| compound | space group | method | mean distance from the Hf site to its 16 nearest neighbours [Å] |
|---|---|---|---|
| LaHfFe$_4$Si$_4$ (lanthanum hafnium iron silicide) | C2/m, no. 12 | DFT-PBE | 3.048 |